Simulation summary

Formula & Symmetry & System & Functional & Remark & Result \\
\hline
cubic GaSb & #216 & (111)[1̄1̄2] shear loading, all other σij = 0 & GGA-PBEsol & not checked against measurements & engineering shear strain at the peak stress 24.5 % \\
a-GaZnO (Ga:Zn = 2:1) & - & O atom (bonded to 2 Ga and 1 Zn; 2.73 Å from the defect) at an O vacancy holding one H (charge -1; as H on metal; the missing O was bonded to 2 Ga and 1 Zn; nearest metals Ga at 1.8 Å, Ga at 1.9 Å, Ga at 3.1 Å, Ga at 3.1 Å and Zn at 3.3 Å) & r2SCAN meta-GGA & not checked against measurements; a learned potential made the glass; metals trap two of the electrons; without the cell's charged background, about 0.2 eV higher per unit of positive charge; with the core hole its sign may differ & initial-state O 1s binding-energy shift (relative to its element's mean in the defect-free film) -0.16 eV; initial-state O 1s binding-energy shift (relative to the same atom without the defect) 0.01 eV \\
gas-phase oxygen transfer Rh(EtCp) + N2O → RhO(EtCp) + N2 & - & - & transition-state theory with Eckart tunneling on ωB97M-V//ωB97X-D3(BJ) & this method missed its lab check on rates; needs a change of spin, so may be far slower; overstated, as the saddle lies below the reactants; a far lower saddle may exist & log10 of the rate constant in cm³ molecule⁻¹ s⁻¹ (100 °C, triplet path, high-pressure limit) -9.5; log10 of the rate constant in cm³ molecule⁻¹ s⁻¹ (200 °C, triplet path, high-pressure limit) -10.0; log10 of the rate constant in cm³ molecule⁻¹ s⁻¹ (300 °C, triplet path, high-pressure limit) -10.5; log10 of the rate constant in cm³ molecule⁻¹ s⁻¹ (400 °C, triplet path, high-pressure limit) -11.0 \\
amorphous SiO₂ surface with 4.1 OH groups per nm² & - & band of the bend of OH bonded to Si (the lower in wavenumber of 2 such; 2 modes per cell) at the reacting site before the step O-H* + O-HfBr3* → (O)2HfBr2* + HBr (earlier: HfBr4 binds at O-H and loses Br as HBr), cell area 1.5 nm² & r2SCAN+rVV10 & such values missed their lab check in r2SCAN+rVV10; one small patch, and a learned potential made the glass & harmonic wavenumber of the band's lowest mode 868 cm-1; harmonic wavenumber of the band's highest mode 874 cm-1 \\
gas-phase ion-pair dissociation e⁻ + ZrF₄(AsH₃) → ZrF₃(AsH₃)⁺ + F⁻ + e⁻ & - & - & CCSD(T)//ωB97X-D3(BJ) & not checked against measurements & thermochemical threshold energy at 0 K 9.66 eV \\
the gas-phase ligand exchange AlH(CH3)2 + SiF4 → AlH(CH3)F + SiF3CH3 & - & - & CCSD(T)//ωB97X-D3(BJ) & not checked against measurements & activation enthalpy at 298 K (from separated reactants, singlet path) 38.4 kJ/mol \\
a-InZnO (In:Zn = 1:3) & - & O atom (bonded to 4 Zn; 3.16 Å from the defect) at an O vacancy with one H 4.1 Å away (charge -1; as H on metal; the missing O was bonded to 1 In and 3 Zn; the metals nearest to the vacant site are In at 1.4 Å, Zn at 1.8 Å, Zn at 2.1 Å, Zn at 2.7 Å and Zn at 3.3 Å) & HSE06 on r2SCAN geometries & such values missed their lab check; a learned potential made the glass; it may ionize in a larger cell; metals trap two of the electrons, and in HSE06 such forms are almost never as stable as charge +1 & quadrupole coupling C_Q of ¹⁷O 1.94 MHz \\
an O vacancy near the interface of SiO2 on Si0.75Ge0.25(001) strained to Si & - & 0.9 Å into the Si0.75Ge0.25 from interface 1, total charge 0, reaction: among the atoms of Si-Si + NH3, a step that breaks N-H and forms Si-H & HISS & one path at one site in one model; a more direct path may be much lower; not checked against measurements & energy of the transition state relative to the neutral site alone and NH3 in the gas 0.28 eV \\
α-SnO & #129 & B at an interstitial site & DD-RSH-CAM & this charge state isn't settled & distance from the B atom to its nearest neighbour, O (charge +3) 1.33 Å \\
amorphous In-Ga-Zn oxide (In:Ga:Zn = 1:1:2) & - & H atom (neighbours Zn at 1.73 Å (which has 3 O), In at 1.97 Å (5 O); nearest O at 2.64 and 2.91 Å) at interstitial H (charge -1; as H on metal; nearest metals Zn at 1.7 Å, In at 2.0 Å, In at 2.8 Å, Zn at 3.1 Å and Ga at 3.4 Å) & LAK on r2SCAN geometries & such values missed their lab check, which had only other elements; a learned potential made the glass; usually not the lowest form at this charge & quadrupole coupling C_Q of ²H 0.062 MHz; field-gradient asymmetry η 0.19 \\
cubic GaP & - & defect pair of a S substitutional on P and a N substitutional on P, charge 0, spin 1/2, about Cs symmetry, nucleus: Ga with 3 P at 2.34 to 2.35 Å and 1 S at 2.40 Å, 4.31 Å from the atom with the most spin & r2SCAN on HSE06 geometries & this charge is never the stable one & net spin on the atom (in its Voronoi cell) 0.036 electrons \\
HfZrO4 & Pc & La on Zr's site next to W on Hf's site, polar orthorhombic phase, Hf and Zr in alternate (001) planes, charge -2, spin 3/2, about C1 symmetry, nucleus: O with 1 Hf at 2.03 Å and 2 Zr at 2.04 to 2.15 Å, 2.85 Å from the atom with the most spin & r2SCAN on HSE06 geometries & in a test radical the isotropic part was over 25% off the all-electron value & isotropic ¹⁷O hyperfine coupling a -10.6 MHz; axial ¹⁷O hyperfine coupling b (A∥ = a + 2b) -1.03 MHz \\